Calculated properties

Compound	Space group	Theory	Result
SrAg2SnSe2S2	C2	r²SCAN+rVV10	rms displacement at 298 K (S, a) 0.112 Å; rms displacement at 298 K (S, b) 0.117 Å; rms displacement at 298 K (S, c) 0.125 Å
POF	P2_1	r²SCAN+rVV10	rms displacement at 298 K (P, a) 0.183 Å; rms displacement at 298 K (P, b) 0.129 Å; rms displacement at 298 K (P, c) 0.150 Å; rms displacement at 298 K (O, a) 0.180 Å; rms displacement at 298 K (O, b) 0.135 Å; rms displacement at 298 K (O, c) 0.174 Å
Cu2MgSiSe3S	Cm	DFT-r2SCAN	rms displacement at 298 K (Si, a) 0.090 Å; rms displacement at 298 K (Si, b) 0.090 Å; rms displacement at 298 K (Si, c) 0.088 Å; rms displacement at 298 K (Se, a) 0.101 Å; rms displacement at 298 K (Se, b) 0.098 Å; rms displacement at 298 K (Se, c) 0.102 Å
CuMnInSe3	Cm	r²SCAN+rVV10	rms displacement at 298 K (Cu, a) 0.145 Å; rms displacement at 298 K (Cu, b) 0.140 Å; rms displacement at 298 K (Cu, c) 0.152 Å; rms displacement at 298 K (Mn, a) 0.127 Å; rms displacement at 298 K (Mn, b) 0.135 Å; rms displacement at 298 K (Mn, c) 0.125 Å